DFT results

Formula & Space group & Case & observed & Functional & Remark & Ionization energy [eV] \\
\hline
ordered Sb₂Se₁.₅Te₁.₅ & C2/m & two-dimensional structure, 2 monolayers & - & HSE06+D3(BJ) & - & 5.20 \\
2H-tungsten(IV) telluride & - & two-dimensional structure, 2 monolayers & - & rev-vdW-DF2 & - & 4.83 \\
hexagonal-diamond germanium(11-20) & P6₃/mmc & hydrogen-terminated film, 6.0 Å thick & - & SCAN & - & 5.09 \\
zinc-blende InP & F-43m & (110) surface, 6.3 Å film & ionisation energy = 5.69 eV (zincblende, (110) face, 300 K, photoemission) & LDA & - & 5.42 \\
ScSbSe₂Te & R3m & two-dimensional structure, 1L & - & LDA & doubtful & 4.74 \\
BC₂N(110) & P222₁ & 7.7 Å thick layer & - & HSE06@PBE & - & 5.62 \\
silicon(IV) oxide (SiO₂) & - & thin film exposing the (100) face, about 8 Å thick, with sulfur in place of the outermost oxygen & - & PBE & - & 4.36 \\
InGa2Al2P5 & R3m & (11-20) surface, 5.9 Å film & - & vdW-DF2 & - & 5.59 \\
Ga2AlP3 & P3m1 & (11-20) surface, 7.7 Å film & - & PBE & - & 5.49 \\
CdSe₂O₅(001) & C2/c & 13.1 Å thick layer & - & PBEsol & - & 6.64 \\
chromic chloride (CrCl₃) & C2/m & two-dimensional structure, 1L & - & rev-vdW-DF2 & - & 6.77 \\
dimagnesium germanide (Mg₂Ge) & - & thin film exposing the (111) face, approximately 11 Å thick & - & PBE0@PBE & - & 3.88 \\
indium monoantimonide (InSb) & - & thin film exposing the (110) face, approximately 14 Å thick & - & HSE06 & - & 4.88 \\
PbSnS₂ (lead tin sulfide) & Amm2 & (010) surface, 10.2 Å thick layer & - & HSE06@PBE & - & 5.23 \\
CdHgCl4 & C2/m & sheet, 1 layer & - & LDA & - & 7.82 \\
zincblende gallium(III) antimonide(110) & F-43m & 17.3 Å thick layer & ionisation energy = 4.76 eV (single crystal, (110) face, photoelectric threshold) & PBEsol & - & 4.46 \\
Si3C2Ge & C2 & (100) surface, 10.2 Å film & - & PW91 & - & 4.86 \\
aluminium trichloride (AlCl₃) & C2/m & two-dimensional structure, 2 monolayers & - & PBE+D3(BJ) & - & 7.83 \\
SnMoO₅ (tin molybdenum oxide) & P2₁/m & two-dimensional structure, 2 monolayers & - & vdW-DF-C09 & - & 8.09 \\
Zn₂SO(110) & P4/mmm & 4.7 Å thick layer & - & PBEsol & - & 5.81 \\
Mg₂SnZnO₄ (magnesium tin zinc oxide) & I4mm & (110) surface, 10.9 Å thick layer & - & PBE & - & 4.33 \\
AgCu₂Cl₃ (silver copper chloride) & I-4m2 & (100) surface, 3.8 Å thick layer & - & PBEsol & - & 4.88 \\
Mg2ZnCl6 & C2/m & sheet, 1 layer & - & PBE+D3(BJ) & - & 7.91 \\
Janus SnSSe & P3m1 & sheet, 3 layers & - & PBE+D3(BJ) & doubtful & 6.34 \\